DFT results

Q: What does r²SCAN+rVV10 give for the reaction O-Hf(NEt2)3* + H2O → O-Hf(NEt2)2(OH)* + HNEt2 (co-reactant's ligand exchange; following O-H* + Hf(NEt2)4 → O-Hf(NEt2)3* + HNEt2; the grafted Hf is bonded to one O and one OH of the surface) on α-cristobalite SiO2(101) terminated by 4.9 non-geminal single silanol groups per nm² (slab model with a 1.63 nm² lateral cell)?
A: The Hf-O bond length of the newly formed bond in the product is 2.02 Å and the H-O bond length of the newly formed bond in the product is 0.98 Å.

Task: estimate the DFT (r2SCAN) result for the 20 O atoms (those within 4 Å of the defect) at an O vacancy holding two H (charge 0; as two H on metals; the missing O was bonded to 2 In and 1 Ga; nearest metals Ga at 1.8 Å, In at 2.1 Å, Zn at 3.0 Å, In at 3.2 Å and Zn at 3.4 Å) in amorphous 5:1:6 indium-gallium-zinc oxide (remark: not checked against measurements; a learned potential made the glass; includes a lasting rearrangement of the glass).
Answer: mean initial-state chemical shift in O 1s binding energy with respect to the same sites in the defect-free host -0.21 eV

Q: What does DFT (r2SCAN) give for vacancy-assisted Li migration in hexagonal WC [P-6m2] (W-site substitutional–vacancy pair, vacancy also on the W site)?
A: The Bader charge on Li at the saddle point is 0.86 e, the magnetic moment of Li at the transition state is 0.0 μ_B, the transition-state relaxation volume is -0.4 Å^3, the d_min(Li-C) at the TS is 2.24 Å and the d_min(Li-W) at the TS is 2.79 Å.

Task: estimate the r²SCAN+rVV10 result for threefold-coordinated Ge atom bonded to two Ge and one O, close to the GeO2/Ge(001) interface (0.9 Å into the Ge from interface 1, total charge 0, reaction: Ge• + H2 → Ge-H + H) (remark: one path at one site in one model; the released atom ends up bonded, not free; not checked against measurements).
Answer: forward reaction barrier 1.29 eV

Task: estimate the r²SCAN+rVV10//rev-vdW-DF2 result for RuCl2(CO)3 on H-precovered Ru(0001) (9.8 H/nm²) (slab area 1.02 × 10⁻¹⁴ cm² per cell) (remark: the same calculation in rev-vdW-DF2 missed its lab check on clean surfaces).
Answer: E_ad (negative = bound) -4.11 eV

Task: estimate the HSE06 on r²SCAN geometries result for an O atom (bonded to 3 Ga; 2.54 Å from the defect) at an O vacancy holding one H (charge +1; as H on metal; the missing O was bonded to 3 Ga; nearest metals Ga at 1.8 Å, Ga at 1.8 Å, Ga at 2.2 Å, Ga at 3.5 Å and Ga at 3.9 Å) in amorphous In-Ga oxide (In:Ga = 1:5) (remark: such values missed their lab check; a learned potential made the glass).
Answer: ¹⁷O QCC (C_Q) 6.28 MHz

Task: estimate the r²SCAN-D4//ωB97X-D3(BJ) result for the gas-phase ion-pair formation e⁻ + InCpCl2 → InCpCl⁺ (rearranged) + Cl⁻ + e⁻ (remark: not checked against measurements).
Answer: thermodynamic energy threshold E_thr at 0 K 7.14 eV

Q: What does rev-vdW-DF2 give for the (10-12) facet of hexagonal NbSi2 [P6422] (outer planes as cut: NbSi/Si/Si/Si at depths of 0.0/0.4/0.8/0.9 Å) (remark: not checked against measurements; the surface reconstructs far from this termination)?
A: The vacuum work function is 4.19 eV.
Experiment gives NbSi2 (P6222) a work function of 4.2 eV.

Task: estimate the r²SCAN+rVV10 result for O-deficient orthorhombic Pca2_1 HfO2 with uncompensated vacancies on 6.25% of the O sites (no applied stress, Hf32O60 supercell, polarization reversed uniformly by way of the tetragonal phase) (remark: not checked against measurements).
Answer: ferroelectric switching barrier 73.9 meV per formula unit, total energy change on polarization reversal with the dopant configuration frozen 0.1 meV per formula unit and half the switched polarization along c 56.5 μC cm⁻²

Task: estimate the HSE06 on r²SCAN geometries result for an O atom (neighbours Zn at 1.98 Å (which has 3 O), Zn at 2.04 Å (4 O), In at 2.13 Å (6 O), In at 2.14 Å (5 O); 2.67 Å from the defect) at an O vacancy holding one H (charge +1; as H on metal; the missing O was bonded to 2 In, 1 Ga and 1 Zn; nearest metals Ga at 1.7 Å, Zn at 2.0 Å, In at 2.6 Å, In at 2.9 Å and Ga at 3.2 Å) in reduced-density amorphous InGaZnO4 (ρ = 5.53 g cm⁻³) (remark: such values missed their lab check; a learned potential made the glass).
Answer: ¹⁷O QCC (C_Q) -2.04 MHz and EFG asymmetry parameter η 0.40

Q: What does DFT (r2SCAN) give for interstitial H adjacent to interstitial C in Si (charge -1, C1 symmetry, atom: the defect's H, with 1 C as neighbours)?
A: The on-site force constant along the stiffest axis (all other atoms fixed) is 29.5 eV/Å², the middle eigenvalue of the on-site force-constant matrix with all other atoms held fixed is 4.09 eV/Å², the lowest eigenvalue of the single-atom Hessian (all other atoms frozen) is 3.17 eV/Å² and the harmonic ZPE(H) − ZPE(D) is 85 meV.

Q: What does PBEsol ΔSCF on r²SCAN+rVV10 geometries give for an F atom (in F5Mo; bonded to Mo, and to Rh of the surface; F-Mo 1.94 Å, F-surface Rh 2.27 Å; one of 2 alike) of the adsorbed product of the step MoF6 → MoF5* + F* on clean Rh(111) (surface concentration Γ = 1.01 nm⁻²) (remark: its lab check passed, but had no case like this; the product may have lower forms)?
A: The F 1s BE (vs. E_F, one-point calibration to experiment) is 683.84 eV.